DFT results

r2SCAN+U run on SrCu(OH)4·H2O (P2/c) finished: valence band edge splitting ΔEv between spin channels = 0.87 eV, fully spin-polarised energy range at the bottom of the conduction band = 0.95 eV
r2SCAN+U run on Sr2La2CoW2O12 (R-3m) finished: valence band edge splitting ΔEv between spin channels = 0.35 eV, fully spin-polarised energy range at the bottom of the conduction band = 0.18 eV
r2SCAN+rVV10 run on C17H13CuN3O6 (C2) finished: valence band edge splitting ΔEv between spin channels = 0.08 eV, fully spin-polarised energy range at the bottom of the conduction band = 0.93 eV
r2SCAN+U+rVV10 run on NiS2O6F2 (P-3) finished: valence band edge splitting ΔEv between spin channels = 0.33 eV, fully spin-polarised energy range at the bottom of the conduction band = 1.58 eV